First-principles data

CdNiC2O6 (R-3), Li substituting for Ni, 1 in 7 | GGA-PBEsol | net spin moment of the cell: 11 μB | largest spin moment on one atom: 1.491 μB
Ni2AlGe3 (C2221, no. 20) | WC | density of states within about 0.4 eV of the Fermi level: 0.278 states/eV per atom
SrCaCr2O8 (I-4m2, no. 119) | HSE06 hybrid DFT | calculated band gap: 3.9 eV
(10-10) Hf6CuAs2 surface (P-62m, no. 189), slab thickness = 6.3 Å | HSE06 hybrid DFT (remark: doubtful: it includes the strain energy of another functional's geometry) | surface energy: 1.9 J/m²